DFT results

We ran r2SCAN meta-GGA on the (11-20) surface of ScGaO3 (P63cm) (remark: with the H2O split) and found that its energy of adsorption of H2O is -1.38 eV.